Compound, Symmetry, Case, Theory, Remark, Result
Mo2ReS8W, P-6m2, -, PBE+D3(BJ), -, formation enthalpy -0.8 eV per atom
Mo4S5Se3, P3m1, "+2.4% biaxial strain in the (0001) plane, other dimensions held", GFN1-xTB (tight binding), doubtful: it relaxed to a cell whose proportions differ from the given one's by over 8%, E(ε) − E(0) 11.49 meV/atom; mean in-plane stress (negative in compression) 3.899 GPa